The (021) surface of KBaFeO3 (space group Cmce) (ending in BaFeO2 over K and, on the other side, ending in Ba over O) was studied in r2SCAN+U, where its average surface energy equals 0.65 J/m^2, its height of occupied surface states above the valence-band maximum (VBM) equals 0.25 eV, its depth of empty surface states below the conduction band minimum equals 1.70 eV and its mean surface stress (f_xx + f_yy)/2 (tension positive) equals 0.5 N/m.
the (001) MgFeIr4Ga2 surface (space group P4/mmm) (top layer 2 Ir, then FeGa and, on the other side, top layer MgGa, then 2 Ir) was studied in r²SCAN, where its average surface energy equals 2.42 J/m^2 and its mean surface stress (f_xx + f_yy)/2 (tension positive) equals 2.6 N/m.